Calculated properties

* VSbO5 (C2/c): r²SCAN+U theoretical minimum direct energy gap 2.40 eV, theoretical band gap in the presence of spin-orbit coupling 2.40 eV
* AlZnON (Pmc2_1): r²SCAN+rVV10 density 4.64 g/cm³, signed distance to the hull of all other phases (positive above) -3 meV per atom, cohesive energy (E_coh) 5.00 eV atom⁻¹